Calculated properties

compound; symmetry; system; method; remark; result; measured
MnSrCs₂Br₆; P-3m1, No. 164; -; HSE06; -; net magnetic moment μ 0.5 μ_B/atom; -
AlNaS₂; I-4m2, No. 119; -; PBEsol; -; formation energy -1.2 eV per atom; -
ordered SrI₀.₅Br₁.₅; P-4m2, No. 115; -; PBEsol; -; effective mass of electrons 0.29 m₀; -
zinc-blende ZnS; F-43m; -3% biaxial strain in the (111) plane, other dimensions held; TASK; -; theoretical minimum direct energy gap 4.043 eV; unstrained ZnS (sphalerite, F-43m): band gap 3.7 eV (0 K)
ferroelectric NbLiO₃; -; [0001]–[1-100] shear strain: +2.4%; PBEsol; -; "lowest ω_opt(Γ) (< 0 if imaginary) 146.9 cm-1; direction-averaged optical dielectric constant 5.432; n∞ (orientational average) 2.331"; unstrained NbLiO3 (R3c): electronic permittivity 4.5 (single crystal, at 1060 nm, square of refractive index at 1.06 um), refractive index 2.15 (at 1300 nm)
SiO₂; C2, No. 5; +0.75% strain applied along the [100] axis; CHGNet 0.3.0 (machine-learned potential); -; "strain-induced change in total energy 0.165 meV per atom; axial stress under uniaxial loading (tensile positive) 0.408 GPa"; -
CuV₂S₄; Imm2, No. 44; -; PBEsol+DMFT; -; "maximum long-time d-shell magnetic moment in the paramagnetic phase 0.485 Bohr magnetons; largest instantaneous d-electron local moment 1.851 Bohr magnetons; quasiparticle mass enhancement 1.558"; -
CrZr₂N; R-3m, No. 166; -; HSE06; without LO-TO splitting; highest-frequency Γ mode without LO–TO splitting 514 cm-1; -